{"formula": "WAlS4", "sg": "Cmmm", "xc": "SOGGA", "density of states N(E) averaged over approximately E_F ± 0.4 eV [states/eV per atom]": 0.514}
{"formula": "C3Si11", "sg": "R3m", "xc": "HSE", "density of states N(E) averaged over approximately E_F ± 0.4 eV [states/eV per atom]": 0.079}
{"formula": "WNbS2Se2", "sg": "Amm2", "xc": "r2SCAN+D3(BJ)", "density of states N(E) averaged over approximately E_F ± 0.4 eV [states/eV per atom]": 0.444, "highest Gamma-point phonon wavenumber of the calculated cell [cm^-1]": 402.5}
{"formula": "Au3Ga3SSe5", "sg": "Cm", "xc": "PBEsol+D3", "density of states N(E) averaged over approximately E_F ± 0.4 eV [states/eV per atom]": 0.293}
{"formula": "V5Mo", "sg": "P2/m", "xc": "r2SCAN+rVV10", "density of states N(E) averaged over approximately E_F ± 0.4 eV [states/eV per atom]": 1.309}
{"formula": "CaAuAs", "sg": "Amm2", "xc": "r2SCAN+SOC", "density of states N(E) averaged over approximately E_F ± 0.4 eV [states/eV per atom]": 0.219}
{"formula": "SrCaNi2Si2", "sg": "P4mm", "xc": "OFR2", "density of states N(E) averaged over approximately E_F ± 0.4 eV [states/eV per atom]": 0.699}
{"formula": "CaZn5Te6", "sg": "P-31m", "xc": "r²SCAN", "density of states N(E) averaged over approximately E_F ± 0.4 eV [states/eV per atom]": 0.331}
{"formula": "Pt", "xc": "AM05", "density of states N(E) averaged over approximately E_F ± 0.4 eV [states/eV per atom]": 1.562}
{"formula": "Ga3NSbAs", "sg": "Cc", "xc": "vdW-DF3-opt1", "density of states N(E) averaged over approximately E_F ± 0.4 eV [states/eV per atom]": 0.096}
{"formula": "Ti2NbAl9", "sg": "P-3m1", "xc": "HSE", "density of states N(E) averaged over approximately E_F ± 0.4 eV [states/eV per atom]": 0.430}
{"formula": "Pt4AlGa3Ge4", "sg": "P-43m", "xc": "r2SCAN+SOC", "density of states N(E) averaged over approximately E_F ± 0.4 eV [states/eV per atom]": 0.276}
{"formula": "lautite (CuAsS)", "sg": "Pnma", "xc": "r2SCAN+D4", "density of states N(E) averaged over approximately E_F ± 0.4 eV [states/eV per atom]": 0.071}
{"formula": "LuScIn4S8", "sg": "C2/m", "case": "(010)-plane biaxial strain: -3%, cell clamped out of plane", "xc": "SG4", "density of states N(E) averaged over approximately E_F ± 0.4 eV [states/eV per atom]": 0.369}
{"formula": "MoZr2N", "sg": "C2/m", "xc": "GGA-PBEsol", "density of states N(E) averaged over approximately E_F ± 0.4 eV [states/eV per atom]": 0.728}
{"formula": "Mn2AlPd9", "sg": "P-3m1", "xc": "DFT-LDA", "density of states N(E) averaged over approximately E_F ± 0.4 eV [states/eV per atom]": 0.903, "spin polarisation in the vicinity of the Fermi level [%]": 9.70, "maximum spin magnetic moment on a single atom [μ_B]": 3.721}